First-principles data

DFT-PBEsol predicts that the (110) surface of VMn2As (space group Fm-3m) (16.0 Å film) (remark: doubtful) has a surface energy of 2.22 J/m2. DFT-HSE06 gives the CuGePS (112̄0) surface (space group R3m) (7.5 Å thick) (remark: doubtful: it includes the strain energy of another functional's geometry) a surface energy of 0.61 J/m2. vdW-DF-C09 predicts that the (10-11) surface of Co2CuSn4 (space group R-3m) (10.5 Å film) (remark: doubtful: it includes the strain energy of another functional's geometry) has a surface energy of 1.33 J/m2. r²SCAN+rVV10 predicts that the (001) surface of Mn2CuAs2O8 (space group P-1) (18.5 Å film) (remark: doubtful: it includes the strain energy of another functional's geometry) has a surface energy of 0.57 J/m2. r²SCAN+rVV10 predicts that the Au₆RhZr₂ (001) surface (space group C2/m) (12.5 Å thick) (remark: doubtful: it includes the strain energy of another functional's geometry) has a surface energy of 1.84 J/m2. DFT (LDA) gives the rocksalt strontium polonide (001) surface (16.9 Å thick) (remark: doubtful: it includes the strain energy of another functional's geometry) a surface energy of 0.40 J/m2. r²SCAN+SOC predicts that a (112̄0) slab of YSeF (yttrium selenide fluoride) (space group P6₃/mmc) (9.9 Å thick) has a surface energy of 0.84 J/m2. EAM (force field) gives the (110) surface of AuCu3 (space group Pmmm) (8.6 Å film) a surface energy of 1.33 J/m2. DFT-HSE06 predicts that the Rb₃OI (112̄0) surface (space group P6₃/mmc) (11.6 Å thick) has a surface energy of 0.11 J/m2. MS-PBEl predicts that the CrMg₂SrN₄ (110) surface (space group Pmn2₁) (8.8 Å thick) (remark: doubtful: it includes the strain energy of another functional's geometry) has a surface energy of 0.94 J/m2. HSEsol gives the SnNiAuIn (010) surface (space group C2/m) (10.3 Å thick) (remark: doubtful: it includes the strain energy of another functional's geometry) a surface energy of 1.14 J/m2. DFT-HSE06 gives the (001) surface of LaBiO4 (space group C2/c) (4.1 Å film) a surface energy of 0.64 J/m2. DFT-HSE06 predicts that the AuY (100) surface (space group Cmcm) (11.1 Å thick) (remark: doubtful: it includes the strain energy of another functional's geometry) has a surface energy of 1.13 J/m2. mBEEF gives the GaPd₂CaGe (100) surface (space group P4/nmm) (8.3 Å thick) (remark: doubtful: it includes the strain energy of another functional's geometry) a surface energy of 1.04 J/m2. HSE12s gives the Zn₆RhY₂ (112̄0) surface (space group P3̄m1) (8.4 Å thick) (remark: doubtful: it includes the strain energy of another functional's geometry) a surface energy of 1.18 J/m2. PET-OMAD-S (machine-learned potential) gives the Rh₂Ir₃ (110) surface (space group I4/mmm) (3.8 Å thick) a surface energy of 2.84 J/m2.